| compound | symmetry | theory | result |
|---|---|---|---|
| Sr2CaWO6 | Fm-3m | r2SCAN | shortest W–O distance 1.91 Å; shortest Ca–O distance 2.22 Å; shortest Sr–O distance 2.93 Å |
| LaMnIrSi2 | No. 119 | r2SCAN | DOS at E_F 0.35 per eV per atom |
| MgPt2Sn2 | C2/m | r2SCAN | shortest Pt–Sn distance 2.68 Å; shortest Mg–Pt distance 2.84 Å |
| La2In3Sn | No. 25 | r2SCAN | shortest In–In bond length 2.72 Å; shortest In–Sn distance 2.77 Å; shortest La–In distance 3.52 Å; shortest La–Sn distance 3.53 Å |
| ScHfCu | P4/nmm | r2SCAN | average spin moment m_s per Sc site including the moments it induces 0.81 Bohr magnetons |
| Tl2CrCl3F | No. 65 | r²SCAN+U+rVV10 | shortest Cr–F distance 1.96 Å; shortest Cr–Cl distance 2.50 Å; shortest Tl–Cl distance 3.15 Å |
| Ba2MgAg3Sn4 | P-4m2 | r2SCAN | ΔE_f -0.45 eV/atom |
| La2CoC4 | No. 72 | r2SCAN | C 2p electron count per atom (filled states) 3.1; occupied C 2p band centre relative to E_F -4.60 eV |
| Sc3PuS4 | R-3m | r2SCAN | worst-axis resistivity scaling figure of merit ρ_0 × λ 43.5 ×10⁻¹⁶ Ω m²; degree of spin polarization of the current -56 % |
| Na4Sm3TmS8 | R-3m | r2SCAN | in-plane (ab) electron effective mass 0.58 mₑ; conduction-band effective mass along c 0.86 mₑ |
| Ta2Nb3Al | Cmmm | r2SCAN | R(450 nm) 50 %; R(550 nm) 61 %; R(633 nm) 63 %; R(650 nm) 64 % |
| C22H10N8PtS8 | No. 2 | r²SCAN+rVV10 | energy above the convex hull 327 meV per atom; cohesive energy 5.17 eV/atom; ρ 2.15 g/cc; formation energy with SOC 0.181 eV/atom |
| Ra2UTiO6 | No. 139 | r²SCAN+U | hole effective mass in the ab plane 31 mₑ |
| Ca2Pd2Zn15 | No. 166 | r2SCAN | average Bader charge of Ca 1.38 e; average Bader charge of Pd -0.62 e; average Bader charge of Zn -0.10 e |
| PbPdF5 | No. 15 | r2SCAN | CBM effective mass 1.30 mₑ |
| RbCoC4O4 | No. 15 | r2SCAN | slope of E_g versus pressure -29.0 meV/GPa; calculated change in band gap per unit volumetric strain 0.30 eV; calculated volume deformation potential of the minimum direct band gap 0.31 eV; K 10.2 GPa |